Calculated properties

Calculations on an interstitial N atom (N<sub>i</sub>) in ordered Hf<sub>0.5</sub>Zr<sub>0.5</sub>O<sub>2</sub> (No. 7) (net spin 0 μB at charge -1 and 1 μB at charge -2) with HSE (remark: one charge is never the lowest (negative U); the carrier changes its orbital on the way; the host also self-traps holes; from an extrapolated curve; such barriers missed their lab check, and real ones can be far lower) yield a Marcus capture barrier (hole capture at charge -2) of 0.11 eV.
With HISS, we obtain for Ge on Si's site next to Pt on Si's site in diamond cubic Si (Fd-3m) (net spin 1 μB at charge +1 and 0 μB at charge 0) (remark: the spin is unsure; the pair isn't bound at some charges; the carrier changes its orbital on the way; such barriers missed their lab check, and real ones can be far lower) a Marcus capture barrier (hole capture at charge 0) of 0.13 eV.